Simulation summary

Compound  Symmetry  Theory  Result
Sr₂PdPt₃Al₄  P-4m2, No. 115  PBEsol+SOC  resistivity ρ at 300 K 28.0 micro-ohm cm
TiCrP  P-62m  r2SCAN meta-GGA  thermal pressure slope ∂Pth/∂T along a at 300 K 5.3 MPa/K; temperature derivative of thermal pressure in the b direction at 300 K 5.3 MPa/K; compressive thermal stress along c per unit temperature rise in a fixed cell at 300 K 7.5 MPa/K